Simulation summary

Task: estimate the DFT-PBEsol result for Pt4ThLaSi4 (Cmmm).
Answer: avg. distance from La to its 16 NNs 3.243 Å